DFT results

Crystal, System, Theory, Remark, Result
"initially bare Au(100), after adsorbing 8.9 F per nm²", "removal of one surface atom as AuF2(g), 1.34 nm² cell", rev-vdW-DF2//r²SCAN+rVV10, "not checked against measurements; a rebuilt layer, which a real surface needn't reach; an upper bound", "ΔE_removal at the most favorable site found, with any ligands drawn from the surface 2.36 eV"
β-Si3N4(0001) with 6.0 NH2 and 6.0 NH per nm², "N atom (in C2CoNO3; bonded to O and Co) of the adsorbed product of the step Co(CO)3(NO) → Co(CO)2(NO)* + CO, coverage 0.67 per nm²", HSE06 ΔSCF on r²SCAN+rVV10 geometries, "its lab check passed, but had no case like this; the product may have lower forms; less sure, as electrons probably drifted into a level that the hole pulls down", "N 1s binding energy (referenced to the vacuum level of the adsorbate-free surface, calibrated to one measured line) 405.42 eV; N 1s binding energy shift relative to the substrate peak 4.99 eV"